{"formula": "FeNiTi2O6", "sg": "R3", "xc": "DFT (PBEsol)", "reflectance at 589 nm [%]": 27.49, "refractive index at 589 nm": 3.088, "extinction coefficient at 589 nm": 0.570, "refractive index at 193 nm": 1.679}
{"formula": "Al4P2AsSb", "sg": "P3m1", "xc": "MACE-MPA-0 (machine-learned potential)", "remark": "without LO-TO splitting", "highest zone-center phonon [cm⁻¹]": 405}